MoRu (space group Pmma) by r2SCAN meta-GGA => density of electronic states g(E) within roughly 0.2 eV on either side of the Fermi level 1.144 states/eV per atom, average electron speed at the Fermi level 3.701 10⁵ m/s